Formula	Case	Theory	Remark	²H C_Q [MHz]	Asymmetry parameter of the nuclear quadrupole interaction
a-In–Ga–Zn–O with cation ratio In:Ga:Zn = 2:1:3	H atom (neighbours In at 1.96 Å (which has 5 O), In at 1.96 Å (5 O); nearest O at 2.60 and 2.63 Å) at an O vacancy holding two H (charge 0; as two H on metals; the missing O was bonded to 3 In and 1 Zn; nearest metals In at 2.0 Å, In at 2.1 Å, Zn at 2.5 Å, In at 2.6 Å and Zn at 3.2 Å)	HSE06 on r2SCAN geometries	such values missed their lab check, which had only other elements; a learned potential made the glass	0.058	0.04